Computed values

At the r²SCAN+rVV10 level, the scandium nickel vanadium oxide Sc₂NiVO₆ [R3] shows a mean density of states in a window of roughly ±0.2 eV centred on EF of 0.422 states/eV per atom, a near-EF spin polarization of 100 % and a largest local magnetic moment (spin contribution) of 1.622 μB.
At the HSE06 hybrid DFT level, the lanthanum yttrium tantalum oxide LaYTa₂O₈ [P2] (shear strain of +2.4% between the [010] and [001] directions) shows a calculated minimum direct energy gap of 5.831 eV, an energy difference ΔE with respect to the unstrained lattice of 1.424 meV per atom and a τ_shear of 1.478 GPa.
As measured, unstrained MnAl (τ, P4/mmm) has an ordered moment of 1.94 μB (for Mn). According to HSE06 hybrid DFT, the Mn-Al compound MnAl [Pm3̄m] (+1% (110) biaxial strain, out-of-plane dimension fixed) has a mean density of states in a window of roughly ±0.2 eV centred on EF of 0.306 states/eV per atom, a near-EF spin polarization of -48.46 % and a largest local magnetic moment (spin contribution) of 3.802 μB.
According to DFT (PBEsol), the Co-Pt-Pd compound Co₂Pt₃Pd₂ [C2/m] (FM) has a calculated VBM–CBM gap of 0.00 eV.